Simulation summary

Task: estimate the DFT (r2SCAN) result for the (010) facet of monoclinic ordered TiSi0.5Ge0.5 in C2/m (film thickness 7.3 Å).
Answer: mean density of states in a window of roughly ±0.2 eV centred on E_F 0.678 states/eV per atom

Task: estimate the DFT (PBE) result for CoFe in P-6m2.
Answer: mean density of states in a window of roughly ±0.2 eV centred on E_F 1.498 states/eV per atom, mean carrier speed at the Fermi energy 2.254 10⁵ m/s, spin polarization near E_F -68.97 % and highest spin moment of any atom 2.450 Bohr magnetons
Experimentally, Fe0.5Co0.5 (B2, Pm-3m) has an ordered moment of 3 μB (for Fe, ordered alloy, approximate value, polarised neutron diffraction).

Task: estimate the DFT (LDA) result for an ultrathin sheet of tetragonal NiSe in P4/nmm (layer count 2).
Answer: mean density of states in a window of roughly ±0.2 eV centred on E_F 1.105 states/eV per atom

Task: estimate the DFT (LDA) result for the (110) facet of B2 TiRu (film thickness 12.9 Å).
Answer: mean density of states in a window of roughly ±0.2 eV centred on E_F 0.638 states/eV per atom

Task: estimate the DFT (LDA) result for trigonal CrMoCN in P3m1 (remark: doubtful).
Answer: mean density of states in a window of roughly ±0.2 eV centred on E_F 0.502 states/eV per atom and mean carrier speed at the Fermi energy 3.970 10⁵ m/s

Q: What does DFT (PBE) give for the (001) facet of tetragonal ScAg2 in I4/mmm (film thickness 17.9 Å)?
A: The mean density of states in a window of roughly ±0.2 eV centred on E_F is 0.667 states/eV per atom.

Task: estimate the r2SCAN+D3(BJ) result for Li3Cd in Fm-3m.
Answer: mean density of states in a window of roughly ±0.2 eV centred on E_F 0.411 states/eV per atom and mean carrier speed at the Fermi energy 8.499 10⁵ m/s

Task: estimate the DFT (PBEsol) result for the (111) surface of Mn in Fm-3m (14.2 Å film) (remark: doubtful).
Answer: mean density of states in a window of roughly ±0.2 eV centred on E_F 1.304 states/eV per atom